First-principles data

| Formula | Space group | System | Method | Remark | Result |
|---|---|---|---|---|---|
| 2H-NbS₂ | - | Ir at the Nb position (IrNb), 1 in 8 | r²SCAN+D3(BJ) | doubtful: the cells may differ in a second way, such as a distortion that only some of them made, so their differences needn't come from the stated change | mean density of states in a window of roughly ±0.4 eV centred on E_F 0.363 states/eV per atom |
| Cs2 O3 Sn2 | R-3m | neutral vacancy on the Cs sublattice (VCs) (site 1 of 2), 28-atom cell | HSE06 hybrid DFT | - | calculated widest band gap in the vicinity of the Fermi level 1.754 eV; calculated E_gap (HOMO-LUMO) 0.000 eV |
| Bi1 Ni2 O8 Sb1 | Imm2 | - | HSE06 hybrid DFT | doubtful: it includes the strain energy of another functional's geometry | formation energy referenced to the I41md phases of NiBiO₄ and NiSbO₄ 4.771 meV atom⁻¹ |
| Al1 As1 Ga1 N1 | P222₁ | Se at the As position (SeAs), 1 in 8 | DFT-LDA | - | mean density of states in a window of roughly ±0.4 eV centred on E_F 0.084 states/eV per atom |
| Ba1 Pd1 Sr3 | Cmc2₁ | (110) surface, 14.8 Å film | WC | doubtful: the cells may differ in a second way, such as a distortion that only some of them made, so their differences needn't come from the stated change | vacuum work function 1.09 eV |
| IrSn | P-3m1 | Al substituting for Sn, 1 in 18 | PET-OMAD-S (machine-learned potential) | - | ΔE_sub -0.12 eV |
| Hf1 Lu4 N4 | I4/m | - | PET-OMat-S (machine-learned potential) | - | bulk modulus 146 GPa |
| Ru3PtAl4 | Pmmm | Ga substituting for Al (next to 6 Al, 2 Pt and 6 Ru), 1 in 16 | DFT (PBEsol) | - | mean density of states in a window of roughly ±0.4 eV centred on E_F 0.532 states/eV per atom |
| Ag1 In1 Zr6 | Pm-3 | neutral vacancy on the In sublattice (VIn), 32-atom cell | DFT-LDA | - | mean density of states in a window of roughly ±0.4 eV centred on E_F 1.126 states/eV per atom |
| Co1 Mn1 Rh1 Si1 | F-43m | - | r2SCAN meta-GGA | - | mean density of states in a window of roughly ±0.4 eV centred on E_F 0.263 states/eV per atom; electron spin polarization in an energy window around E_F 87.41 %; largest on-site spin moment 3.537 μB |
| Ge1 Si5 W3 | I4mm | (110) surface, 9.1 Å film | HSE06 hybrid DFT | - | mean density of states in a window of roughly ±0.2 eV centred on E_F 0.340 states/eV per atom |
| Ti2MoCo2IrSi3 | Pm | - | DFT (PBEsol) | - | formation energy from the elements -0.79 eV per atom |